Calculations on an As atom (bonded to 3 H, and to Co of the surface) of intact adsorbed AsH3 on clean (0001) surface of cobalt (coverage = 1.19/nm2) with PBEsol ΔSCF on r2SCAN+rVV10 geometries (remark: not checked against measurements; at best metastable, as a reacted form is lower) yield a XPS chemical shift of As 3d5/2 vs. As bonded to 3 H in AsH₃(g) (adsorbate-free surface work function added) of -1.44 eV.
Calculations on an As atom (in AsH; bonded to H, and to N and Si of the surface) of reacted AsH3 (split into AsH (on N and Si), H (on Si) and H (on N)) on bare β-Si3N4(0001) (coverage 0.67 per nm²) with r2SCAN ΔSCF on r2SCAN+rVV10 geometries (remark: not checked against measurements; the surface is metastable, as it has a lower form; other products may be lower) yield a shift in As 3d5/2 core ionisation energy relative to arsenic attached to 3 H in AsH₃ gas of -1.24 eV, an initial-state As 3d5/2 chemical shift referenced to As bonded to 3 H atoms in the free AsH₃ molecule of 0.99 eV and a final-state relaxation contribution to the As 3d5/2 chemical shift from arsenic bonded to 3 hydrogen atoms in the free AsH₃ molecule of -2.23 eV.
Calculations on a surface As atom (bonded to 3 Ga, and to Zr of the adsorbate; 0.2 Å below the adsorbate-free surface's top heavy atom) beside intact adsorbed Zr(NMe2)4 on bare (110) face of GaAs (coverage = 0.74/nm2) with r2SCAN ΔSCF on r2SCAN+rVV10 geometries (remark: its lab check passed, but had no case like this) yield a ΔBE(As 3d5/2) vs. the substrate peak of -0.40 eV, an initial-state component of the As 3d5/2 binding energy shift with respect to the substrate line of -0.56 eV and a screening component of the substrate-referenced arsenic 3d5/2 binding-energy shift of 0.16 eV.